AlLi$_{2}$O$_{4}$V (space group P2/m) by PBE → unit cell dimension a 5.092 Å, b 2.843 Å, unit-cell parameter c 5.137 Å
YNi2B2C (space group I4/mmm), (100) surface, 7.0 Å film by PET-OMat-S (machine-learned potential) → E$_{surf}$ 2.04 J m⁻²